compound, space group, system, method, remark, substitution energy [eV]
1T-hafnium(IV) sulfide, "P-3m1, no. 164", "Rh on the Hf site (Rh_Hf), 1 out of 9", vdW-DF3-opt1, -, 4.47
NbW3S6Te2, "P3m1, no. 156", "N on the S site (N_S) (site 2 of 6), 1 out of 18", r2SCAN+D3(BJ), -, 1.89
TiAu2, I4/mmm, "Sc substituting for Ti, 1 in 9", PBEsol, -, -1.11
Sc3PdAg3O8, "C2/m, no. 12", "Cd on the Ag site (Cd_Ag) (site 2 of 2), 1 out of 6", PBEsol, "doubtful: the cells may differ in a second way, such as a distortion that only some of them made, so their differences needn't come from the stated change", -0.49
2H-NbS2, P63/mmc, "Sr substituting for Nb, 1 in 8", r2SCAN+D3(BJ), -, 2.61
CdGa5Al5O16, Cm, "Zn substituting for Ga (site 3 of 4), 1 in 5", MACE-MPA-0 (machine-learned potential), -, 2.09
stannite copper zinc tin selenide, -, "Sb on the Sn site (Sb_Sn), 1 out of 4", LDA, doubtful: it includes the strain energy of another functional's geometry, 1.06
Sn3Si5C3Ge5, "Pm, no. 6", "Sb on the Ge site (Sb_Ge) (site 1 of 5), 1 out of 10", HSE06, -, 1.15
A15 trimolybdenum silicide, -, "Sr on the Mo site (Sr_Mo), 1 out of 24", r²SCAN, -, 5.17
TiPt2SSe5, "P3m1, no. 156", "I on the S site (I_S), 1 out of 4", rVV10, -, 0.51
Nb3Ru, "Fm-3m, no. 225", "Hf on the Nb site (Hf_Nb) (next to 8 Nb), 1 out of 24", HSE06, -, 0.86
α-divanadium pentoxide, "Pmmn, no. 59", "Se on the O site (Se_O) (1-fold site), 1 out of 20", r2SCAN+rVV10, -, 3.43
ScRhAu2, "I-4m2, no. 119", "Cu on the Au site (Cu_Au) (site 2 of 2), 1 out of 16", r²SCAN, -, 0.57
LaPd5P, "P4/mmm, no. 123", "Ba on the La site (Ba_La), 1 out of 4", LDA, doubtful: it includes the strain energy of another functional's geometry, 2.06
AgCu7, P2/m, "Au substituting for Cu (site 5 of 5), 1 in 28", HSE06, doubtful: it includes the strain energy of another functional's geometry, -0.26
Y2FePt3Si4, C222, "In substituting for Si (site 1 of 3), 1 in 12", r²SCAN, -, 1.02
Ba5Cr5O14, P-3m1, "F substituting for O (2-fold site), 1 in 14", r²SCAN, not the ground state, -0.88
potassium trivanadate (KV3O8), "P21/m, no. 11", "Li on the K site (Li_K), 1 out of 4", r²SCAN, -, 0.79
CaY3, "P-6m2, no. 187", "Zr on the Y site (Zr_Y) (next to 12 Y), 1 out of 27", r²SCAN, -, 0.28
ordered Hf0.5Ti0.5Ir2Zn, "P4/mmm, no. 123", "Zr on the Ti site (Zr_Ti), 1 out of 4", PBEsol, -, 0.27
Nb3Au2, "I4/mmm, no. 139", "Zn on the Au site (Zn_Au), 1 out of 10", SOGGA, doubtful: it includes the strain energy of another functional's geometry, 0.20
Pd2AgSn, "P4/mmm, no. 123", "Pt on the Pd site (Pt_Pd) (next to 8 Pd and 4 Sn), 1 out of 16", PBEsol, -, 0.15
Ca2AgAl7, "C222, no. 21", "Cd on the Al site (Cd_Al) (site 4 of 5), 1 out of 21", PBEsol, -, -0.01
fluorite-type gold dialuminide, -, "Ni on the Au site (Ni_Au), 1 out of 8", r²SCAN, -, 0.06
ordered In0.25Ga0.5Al0.25P, "I-4, no. 82", "Cd on the Al site (Cd_Al), 1 out of 4", PET-OMAD-S (machine-learned potential), -, 1.56
t-lanthanum orthovanadate, -, "Sr on the La site (Sr_La), 1 out of 6", PBEsol, -, 4.18
TiAl2, I41/amd, "Ag substituting for Ti, 1 in 8", r2SCAN+SOC, doubtful: it includes the strain energy of another functional's geometry, 1.85
ordered Hf0.25Zr0.5Ti0.25N, "P4mm, no. 99", "Nb on the Zr site (Nb_Zr) (site 1 of 2), 1 out of 8", PBEsol, -, 1.32
HfIrAl5, "P4/mmm, no. 123", "Ti on the Hf site (Ti_Hf), 1 out of 4", r2SCAN+SOC, -, 0.17
PtIn2, Fm-3m, "Mg substituting for In, 1 in 16", HSE06, -, -0.29
VSnS2Se2, "Cm, no. 8", "Sb on the Se site (Sb_Se) (next to 1 Sn and 2 V), 1 out of 12", r²SCAN, doubtful: it includes the strain energy of another functional's geometry, 0.18
zinc-blende Si0.5Ge0.5, -, "S on the Ge site (S_Ge), 1 out of 27", r2SCAN+SOC, doubtful: it includes the strain energy of another functional's geometry, 1.46